A Zn atom (bonded to 4 O and 1 H; to 5 O without the defect; 1.92 Å from the defect) at an O vacancy holding two H (charge +2; as one H on metal and a hydroxyl; the missing O was bonded to 2 In, 1 Ga and 1 Zn; nearest metals Zn at 2.0 Å, Ga at 2.1 Å, In at 2.6 Å, In at 2.7 Å and Ga at 3.3 Å) in low-density amorphous InGaZnO4 (4.75 g/cm³) was studied in LAK on r²SCAN geometries (remark: such values missed their lab check; a learned potential made the glass), where its C_Q(⁶⁷Zn) equals -11.7 MHz.

A Zn atom (bonded to 4 O at 1.89 to 2.13 Å) in amorphous In-Ga-Zn oxide (In:Ga:Zn = 1:1:2) (defect-free, quenched sample 3) was studied in LAK on r²SCAN geometries (remark: such values missed their lab check; a learned potential made the glass), where its C_Q(⁶⁷Zn) equals 25.1 MHz.